Calculated properties

formula & measured & functional & enthalpy of formation [eV atom⁻¹] \\
\hline
alpha-trisilicon tetranitride & formation enthalpy -850.9 kJ/mol (α) & GGA-PBE & -1.10 \\